Ni17CuSn4TeSe3 (space group No. 99) by r2SCAN meta-GGA (remark: the magnetic order is undecided) -> largest local moment 0.25 μ_B, volume magnetization μ0M 0.03 T, magnitude of the spin polarization at the Fermi level 4 %, ferromagnetic stabilization energy relative to the lowest competing magnetic order -1 meV per magnetic atom
AuAs(102) surface (space group No. 131), slab: large by BEEF-vdW, on RPBE's structures -> COOH adsorption energy (BEEF-vdW) -0.38 eV
WBTe3 (space group P-3m1) by HSE06 hybrid DFT -> computed minimum vertical gap between the valence and conduction bands 1.37 eV, computed E_gap with SO coupling 1.03 eV
ThZrSb(112) surface (space group No. 129) by r2SCAN meta-GGA -> work function Φ 3.25 eV
CaNiSi2(110) surface (space group No. 63), spin polarization neglected by DFT (PBEsol) -> work function Φ 3.13 eV
BiIn2O2F5 (space group No. 62) by r²SCAN+rVV10 -> G-modulus 39 GPa, Young's modulus 106 GPa
ordered In0.5Al0.5Br2 (space group No. 52) by HSE06 hybrid DFT -> computed minimum vertical gap between the valence and conduction bands 4.50 eV, computed E_gap with SO coupling 4.40 eV
Mn2Cr5SbO12(10-10) surface (space group No. 164) by r²SCAN+U -> ionization potential 4.87 eV
Li6MgCd3Sb2O12 (space group No. 3) by r2SCAN meta-GGA -> volume 10.5 Å^3/atom
Gd4Si3O12 (space group R3) by HSE06 hybrid DFT -> volume 13.0 Å^3/atom
Ni2ZnGe (space group No. 225) by HSE06 hybrid DFT -> volume 11.9 Å^3/atom
Y2Be2O5 (space group P-1) by PBE0 -> ΔEf -3.25 eV atom⁻¹
CaTh2N3F (space group No. 166) by HSE06 hybrid DFT -> computed minimum vertical gap between the valence and conduction bands 2.64 eV, computed E_gap with SO coupling 1.89 eV
CsRuIrAs2 (space group No. 119) by r2SCAN meta-GGA -> volume 24.4 Å^3/atom
BaPd7ClF15 (space group Pm), (111) surface by r2SCAN meta-GGA -> surface energy per unit area 0.60 J m-2
Al2GeSiAs2O12 (space group No. 35) by r2SCAN meta-GGA -> G-modulus 169 GPa, Young's modulus 415 GPa